First-principles data

P4N3Cl11 [R3, #146], oxygen atom occupying a nitrogen lattice site (O_N), 1 out of 6 | GGA-PBEsol | net spin moment of the cell: 1 μB | largest spin moment on one atom: 0.209 μB
Ca2MgPAs [Cmc21], (110) surface, 12.2 Å film | HSE06 | computed band gap: 1.4 eV
Pt3Pd7 [C2/m, #12], (100) surface, 20.6-Å-thick slab | r2SCAN+SOC | work function: 5.0 eV
Fe7Co [P-6m2, #187] | EAM (force field) | shear modulus (Hill average): 27.78 GPa | Young's modulus (Hill average): 77.11 GPa | elastic constant C11: 155.6 GPa | elastic constant C12: 131.8 GPa | elastic constant C13: 56.42 GPa | elastic constant C33: 229.8 GPa
CaMgIn [I4/mmm], neutral O interstitial, 30-atom cell, from the pure elements | r²SCAN | formation energy: -4.6 eV
BaPbSr2Hf2S8 [Amm2, #38] | r²SCAN (remark: doubtful) | hole mass (harmonic mean over directions): 0.983 m_e
AsP [P3m1, #156], neutral oxygen at an interstitial site (O_i), 36-atom simulation cell, As-rich chemical potentials | rVV10 | formation energy: -0.4 eV
Co2Ni [I4/mmm, #139], (100) surface, 6.1-Å-thick slab | r²SCAN | work function: 4.5 eV
ordered Cd0.25Hg0.75S0.5Te0.5 [Amm2, #38] | r2SCANh | computed band gap: 0.2 eV
Sc3AsTe [P21/m, #11], (100) surface, 19.2-Å-thick slab | GGA-PBEsol | surface energy: 1.0 J/m2
MgZrRuRh [F-43m, #216], (110) surface, 6.7-Å-thick slab | HSE06 | computed band gap: 0.0 eV
RhZn7 [Fm-3m], Ir substituting for Rh, 1 in 4 | HSE06 | density of states within about 0.4 eV of the Fermi level: 0.294 states/eV per atom
Ba2Nb5O9 [P4/mmm, #123], potassium atom occupying a barium lattice site (K_Ba), 1 out of 4 | r²SCAN | density of states within about 0.4 eV of the Fermi level: 0.171 states/eV per atom
TiAl3 [I4/mmm, #139], magnesium atom occupying a titanium lattice site (Mg_Ti) (site 1 of 2), 12.5% Mg-doped | HSE06 | density of states within about 0.4 eV of the Fermi level: 0.292 states/eV per atom
ordered In0.25Ga0.75P0.75Sb0.25 [P3m1, #156], magnesium atom occupying a gallium lattice site (Mg_Ga) (next to 1 P and 3 Sb), 1 out of 12 | r²SCAN (remark: doubtful: the moment doesn't fit the electron count, so bands are partly filled on this k-mesh) | net spin moment of the cell: 0.556 μB | largest spin moment on one atom: 0.078 μB
SrMgTiPt2 [I-4m2], (100) surface, 8.5 Å film | GGA-PBEsol | work function: 3.4 eV
Hf2PdGe2 [P4/mbm, #127] | mBEEF | density of states within about 0.2 eV of the Fermi level: 0.377 states/eV per atom
Cd5ZnS4Se2 [Pmm2, #25], aluminum atom occupying a cadmium lattice site (Al_Cd) (next to 2 S and 2 Se), 1 out of 20 | GGA-PBEsol | substitution energy: -0.1 eV
Na3TaS4 [I-42m, #121], (100) surface, 9.2-Å-thick slab | GGA-PBEsol | computed band gap: 1.7 eV
LaYAuZn [P4mm, #99], (110) surface, 7.7-Å-thick slab | GGA-PBEsol | work function: 3.3 eV
Ta2Se [P4/nmm, #129], cadmium atom occupying a tantalum lattice site (Cd_Ta) (13-fold site), 1 out of 16 | r2SCAN+rVV10 | lattice constant a: 3.385 Å | lattice constant c: 10.06 Å | mean distance from the doped site to its 13 nearest neighbours: 3.020 Å | change in volume per atom: 1.760 %
Cs2TlTiCl6 [R-3, #148], neutral cesium vacancy (V_Cs), periodic cell with 30 atoms | r2SCAN+rVV10 (remark: doubtful: the run may have ended in a false, metastable or unconverged electronic or spin state) | computed widest gap near the Fermi level: 1.944 eV | computed gap between filled and empty levels: 0.000 eV
rock-salt KBr [Fm-3m], (001) surface, 19.7 Å film | GGA-PBEsol | ionization energy: 6.0 eV; vs expt.: KBr (Fm-3m): ionisation energy = 8.37 eV (photoelectric threshold)
NbCoCu [Amm2, #38], iridium atom occupying a cobalt lattice site (Ir_Co) (6-fold site), 1 out of 12 | GGA-PBEsol | density of states within about 0.4 eV of the Fermi level: 1.233 states/eV per atom | spin polarisation near the Fermi level: -3.04 % | net spin moment of the cell: 5.213 μB | largest spin moment on one atom: 0.734 μB
ordered PbS0.6Se0.4 [C2/m, #12], bromine atom occupying a sulfur lattice site (Br_S) (site 1 of 2), 1 out of 9 | r²SCAN (remark: doubtful: it includes the strain energy of another functional's geometry) | substitution energy: 0.1 eV
MnIrCoAl [F-43m, #216], (110) surface, 4.1-Å-thick slab | GGA-PBEsol | work function: 4.8 eV
Mg2MnSe3 [Imm2, #44], (100) surface, 6.3-Å-thick slab | optPBE-vdW (remark: not the ground state) | ionization energy: 5.4 eV
Sc2Ag2C [R-3m, #166] | r²SCAN | formation energy: -0.4 eV/atom
Sr2Au3AgGa4 [C222, #21], copper atom occupying a gold lattice site (Cu_Au) (5-fold site), 1 out of 9 | HSE06 | density of states within about 0.4 eV of the Fermi level: 0.372 states/eV per atom
Ba4RhO6 [I4/mmm, #139], neutral oxygen vacancy (V_O) (next to 6 Ba), 33-atom cell, chemical potentials of the pure elements | r²SCAN | formation energy: 4.0 eV
La3NbO7 [Cmcm] | GGA-PBEsol | computed band gap: 2.9 eV; vs expt.: La3NbO7 (phase not stated): band gap = 3.9 eV (powder)
Li4Ca3Si2N6 [C2/m], neutral N vacancy (4-fold site), 30-atom cell | r²SCAN | computed widest gap near the Fermi level: 1.480 eV | computed gap between filled and empty levels: 0.440 eV